DFT results

We ran SOGGA on PbVO2H in P4/mmm (on the lattice of BaVO2H) (remark: without LO-TO splitting) and found that its highest zone-center phonon frequency is 898 cm⁻¹.

We ran r²SCAN on orthorhombic La<sub>3</sub>SbTe<sub>2</sub> in Immm, no. 71 and found that its lowest optical phonon at the zone centre (negative if imaginary) is 54.97 cm⁻¹.

When orthorhombic WV<sub>2</sub>Ta<sub>3</sub> in Cmmm, no. 65 is calculated with r²SCAN (remark: without LO-TO splitting), the highest zone-center phonon frequency is 241 cm⁻¹.

We ran HSE on monoclinic SnCdK<sub>2</sub>S<sub>3</sub>Se in Cm, no. 8 and found that its density is 3.435 g/cm³, its mean distance to the nearest neighbour is 2.624 Å, its lattice constant a is 8.043 Å, its lattice constant b is 8.152 Å, its lattice constant c is 7.430 Å and its β of the conventional cell is 105.9 °.

We ran DFT-LDA on Ba2Zn4Al2SiGe in Amm2 (-2.25% uniaxial strain along [001], other dimensions held) and found that its density of states within about 0.2 eV of the Fermi level is 0.376 states/eV per atom, its energy relative to the unstrained cell is 3.570 meV/atom and its uniaxial stress, positive in tension is -2.656 GPa.

When monoclinic SnHgPb<sub>2</sub>Se<sub>4</sub> in P2/m, no. 10 is calculated with MACE-MPA-0 (machine-learned potential), the shear modulus (Hill average) is 10.16 GPa, the Young's modulus (Hill average) is 28.38 GPa, the Poisson's ratio (Hill average) is 0.397, the longitudinal speed of sound in a polycrystal is 2.751 km/s, the transverse speed of sound in a polycrystal is 1.140 km/s and the elastic Debye temperature is 126.7 K.

When CaMg2Ag2 in I4/mmm (+1% biaxial strain in the (100) plane) is calculated with r²SCAN (remark: doubtful: the k-mesh, or the interpolation on it, may be too coarse), the strain normal to the (100) plane is -1.274 %.

We ran MACE-MPA-0 (machine-learned potential) on triclinic TiSnSiGeO<sub>7</sub> in P1, no. 1 and found that its formation energy is -2.4 eV per atom.

When L12 TiCo3 in Pm-3m (-3.6% biaxial strain in the (111) plane) is calculated with r²SCAN (remark: doubtful), the lattice constant a is 3.526 Å, the density is 8.527 g/cm³, the mean distance to the nearest neighbour is 2.444 Å, the shortest distance from Ti to its first shell of neighbours is 2.444 Å, the longest distance from Ti to its first shell of neighbours is 2.542 Å and the strain normal to the (111) plane is 2.093 %. In the lab, unstrained TiCo3 (cubic, Pm-3m) shows a = 3.613 Å.

We ran GGA-PBEsol on tetragonal Cs<sub>2</sub>POF<sub>5</sub> in I4mm, no. 107 and found that its lowest optical phonon at the zone centre (negative if imaginary) is 57.23 cm⁻¹, its mean electronic relative permittivity is 2.149, its long-wavelength refractive index (mean over directions) is 1.466 and its birefringence (extraordinary less ordinary index) is -0.003.

We ran HSE12 on tetragonal Al<sub>2</sub>Co in P4/mmm, no. 123 and found that its volume is 14 Å³ per atom.

When monoclinic Sn<sub>5</sub>GeS<sub>2</sub>Se<sub>2</sub>Te<sub>2</sub> in Cm, no. 8 is calculated with MACE-MPA-0 (machine-learned potential) (remark: doubtful: the cell and its end members may not have kept one structure), the energy of mixing from Ge3SSeTe and Sn3SSeTe in the Cm structure is 10.94 meV/atom.

We ran PBEsol+SOC on rhombohedral Y<sub>2</sub>NiGeO<sub>6</sub> in R-3, no. 148 and found that its largest spin moment on one atom is 1.532 μB and its largest orbital moment on one atom, in size is 0.141 μB.

We ran GGA-PBEsol on Hg3PClI2 in Pm and found that its bulk modulus is 11 GPa.

We ran GGA-PBEsol on monoclinic InCrAg<sub>2</sub>O<sub>4</sub> in C2/m, no. 12 (remark: not the ground state) and found that its volume is 13 Å³ per atom.

We ran SevenNet-l3i5 (machine-learned potential) on RbHgInF6 in P312 and found that its volume is 21 Å³ per atom.